Calculated properties

Crystal & Case & Method & Remark & E_seg vs. substitutional solute in bulk MoSi2 (E_seg < 0: segregation favored) [eV] \\
\hline
MoSi2 (C11b), (112)[1-10] symmetric tilt GB, Sb on Si site & substituting for Si 2.8 Å from the boundary plane, one solute atom per 0.82 nm² & r2SCAN meta-GGA & not checked against measurements & -0.37 \\